{"formula": "YNbO₄ (001) surface", "sg": "P2/c", "case": "10.5 Å thick film", "xc": "BLYP", "remark": "doubtful: it includes the strain energy of another functional's geometry", "specific surface energy [J m-2]": 0.57}
{"formula": "tetragonal GeS₂ (110) surface", "sg": "I4̄2d", "case": "13.8 Å thick film", "xc": "GGA-PBEsol", "specific surface energy [J m-2]": 0.60}
{"formula": "NaSbTe₂ (112̄0) surface", "sg": "R3̄m", "case": "10.9 Å thick film", "xc": "GGA-PBEsol", "specific surface energy [J m-2]": 0.42}
{"formula": "rock salt ScN (110) surface", "sg": "Fm3̄m", "case": "8.0 Å thick film", "xc": "RPBE", "remark": "doubtful: it includes the strain energy of another functional's geometry", "specific surface energy [J m-2]": 2.57}
{"formula": "chalcopyrite CuTlSe₂ (110) surface", "case": "8.3 Å thick film", "xc": "WC", "specific surface energy [J m-2]": 0.37}
{"formula": "CSi₃ (112̄0) surface", "sg": "R3m", "case": "8.2 Å thick film", "xc": "GGA-PBEsol", "specific surface energy [J m-2]": 1.04}
{"formula": "PdNiGeSi", "sg": "Pmn21", "case": "(100) surface, 6.7 Å film", "xc": "GGA-PBE", "specific surface energy [J m-2]": 1.26}
{"formula": "GaAl₂P₂As (112̄0) surface", "sg": "P3m1", "case": "5.9 Å thick film", "xc": "GGA-PBE", "remark": "doubtful: it includes the strain energy of another functional's geometry", "specific surface energy [J m-2]": 0.86}
{"formula": "BaZnAsF (100) surface", "sg": "P4/nmm", "case": "8.4 Å thick film", "xc": "GGA-PBEsol", "specific surface energy [J m-2]": 0.62}
{"formula": "Hf₂TiCN₂ (110) surface", "sg": "I4/mmm", "case": "8.9 Å thick film", "xc": "GGA-PBE", "specific surface energy [J m-2]": 1.44}
{"formula": "rock salt PbSe (001) surface", "case": "9.3 Å thick film", "xc": "GGA-PBE", "remark": "doubtful: it includes the strain energy of another functional's geometry", "specific surface energy [J m-2]": 0.22}
{"formula": "CsMn₂P₂ (101) surface", "sg": "I4/mmm", "case": "3.6 Å thick film", "xc": "PET-OMat-S (machine-learned potential)", "specific surface energy [J m-2]": 0.77}
{"formula": "ordered Sr₀.₂Ca₀.₈S (112̄0) surface", "sg": "R3̄m", "case": "6.1 Å thick film", "xc": "r²SCAN", "remark": "doubtful: it includes the strain energy of another functional's geometry", "specific surface energy [J m-2]": 1.08}
{"formula": "ordered Cd₀.₅Hg₀.₅S₀.₅Se₀.₅ (112̄0) surface", "sg": "R3m", "case": "6.5 Å thick film", "xc": "SevenNet-0 (machine-learned potential)", "specific surface energy [J m-2]": 0.24}
{"formula": "Mo₃InTe₃ (0001) surface", "sg": "P6₃/m", "case": "9.2 Å thick film", "xc": "GGA-PBE", "specific surface energy [J m-2]": 0.75}
{"formula": "LiYGa₄ (112̄0) surface", "sg": "P6̄m2", "case": "8.7 Å thick film", "xc": "GGA-PBEsol", "remark": "doubtful: it includes the strain energy of another functional's geometry", "specific surface energy [J m-2]": 1.27}